crystal  space group  case  method  remark  energy of substitution [eV]
barium lanthanum tantalum oxide Ba₂LaTaO₆  #148  Pt_Ta center, sublattice concentration 1/4  WC  doubtful: it includes the strain energy of another functional's geometry  9.2
Zr-Rh-Bi compound Zr₆RhBi₂  #189  Pb_Bi center, sublattice concentration 1/6  HSE06 hybrid DFT  -  0.5
hafnium nickel arsenide Hf₂Ni₉As  #123  P_As center, sublattice concentration 1/4  r2SCAN meta-GGA  -  -0.3
tantalum titanium carbide TaTi₃C₄  #221  Ge_C center (next to 2 Ta and 4 Ti), sublattice concentration 1/16  PET-MAD-S 1.6 (machine-learned potential)  -  3.6
thallium tin telluride Tl₂SnTe₅  #69  Bi_Te center (4-fold site), sublattice concentration 1/20  vdW-DF3-opt1  doubtful: it includes the strain energy of another functional's geometry  0.0
Nb-Zn-Ga compound Nb₂Zn₃Ga  #166  Zr_Nb center, sublattice concentration 1/8  HSE06 hybrid DFT  -  -0.3
indium gallium aluminum arsenide In₄GaAlAs₆  #21  Cd_In center (site 1 of 2), sublattice concentration 1/8  MACE-MPA-0+D3(BJ) (machine-learned potential)  -  0.3
ZrTiSn2S8  P2/m  Te substituting for S (next to 2 Sn and 1 Zr), 1 in 16  rVV10  -  0.9
Ti₆Ta₂Si₅Ge₃  #6  Nb_Ta center (next to 3 Ge, 5 Si, 2 Ta and 2 Ti), sublattice concentration 1/4  DFT (PBEsol)  -  -0.2
Tl₂GeSe₃  #2  S_Se center (site 2 of 3), sublattice concentration 1/18  DFT (PBEsol)  -  -0.1
AlIn₆P₆As  #1  Se_P center (site 4 of 6), sublattice concentration 1/12  DFT-LDA  doubtful: it includes the strain energy of another functional's geometry  0.2
zirconium nickel silicide ZrNi₂Si₂  #139  Cr_Zr center, sublattice concentration 1/5  r²SCAN+rVV10  doubtful: it includes the strain energy of another functional's geometry  3.2
beryllium silver tin sulfide BeAg₂SnS₄  #82  vanadium dopant on a Sn site, sublattice concentration 1/4  DFT (PBEsol)  -  -0.7
In₃As₂Sb  #186  Si_As center (site 1 of 2), sublattice concentration 1/12  vdW-DF  doubtful: it includes the strain energy of another functional's geometry  1.2
magnesium cadmium telluride MgCd₂Te₃  #9  Ag_Cd center (site 2 of 2), sublattice concentration 1/12  HSE06 hybrid DFT  -  1.9
Sn2OF5  C2/m  Br substituting for O, 1 in 4  SevenNet-l3i5 (machine-learned potential)  -  3.4
Ti6PdIn  Pm-3  Co substituting for Pd, 1 in 4  r2SCAN meta-GGA  -  1.3
platinum dinitride  #205  Zn_N center, sublattice concentration 1/16  rMS-RPBEl  doubtful: it includes the strain energy of another functional's geometry  4.5
cobalt nickel copper silicide CoNiCuSi  #216  Au_Co center, sublattice concentration 1/8  r2SCAN meta-GGA  doubtful  1.1
Rh-Ga-Al compound Rh₄GaAl₃  #123  Ru_Rh center, sublattice concentration 1/16  HSE06 hybrid DFT  -  0.3
D019 Co₃Mo  -  Ga_Co center, sublattice concentration 1/18  r²SCAN-L  doubtful: it includes the strain energy of another functional's geometry  0.1
Ru-Co-Ni-Al compound RuCo₂Ni₃Al₆  #25  Cu_Ni center (next to 8 Al, 5 Ni and 1 Ru), sublattice concentration 1/6  HSE06 hybrid DFT  doubtful: it includes the strain energy of another functional's geometry  0.9
SnZrS₂Se₂  #12  In_Sn center, sublattice concentration 1/6  r²SCAN+D3(BJ)  -  0.2
Al₅In₃PAs₇  #8  Si_Al center (site 2 of 5), sublattice concentration 1/15  HSE06 hybrid DFT  doubtful: it includes the strain energy of another functional's geometry  2.3